Computed values

| Compound | Symmetry | Method | Result | experimental value |
|---|---|---|---|---|
| CaRuVO₆ | P3̄1c, #163 | r²SCAN | electron effective mass for density of states calculations 8.7 m0; conduction-band effective DOS at 300 K 6.5e+20 per cm³; ΔE to next CB (same spin) 0.00 eV; effective mass of a hole (m*h) 8.8 m0; valence-band density-of-states effective mass 11 m0; Nv at 300 K 9.8e+20 per cm³ | - |
| ZnS (zinc sulfide) | P3m1, #156 | r²SCAN | electron effective mass for density of states calculations 0.20 m0; conduction-band effective DOS at 300 K 2.3e+18 per cm³; energy separation between the two lowest conduction bands 0.00 eV; effective mass of a hole (m*h) 1.4 m0; valence-band density-of-states effective mass 1.9 m0; Nv at 300 K 6.8e+19 per cm³ | ZnS (phase not stated): hole mass 0.58 m_e |